Simulation summary

Task: estimate the r2SCAN meta-GGA result for VCr3Ni3 [P21/m] (NM calculation).
Answer: theoretical density 8.17 g/cm3, cohesive energy (E_coh) 4.09 eV per atom and N(E_F) 0.77 per eV per atom

Task: estimate the r2SCAN meta-GGA result for ZnScNb2N5 [Pnma].
Answer: theoretical density 5.62 g/cm3, energy relative to competing phases 108 meV/atom and cohesive energy (E_coh) 5.79 eV per atom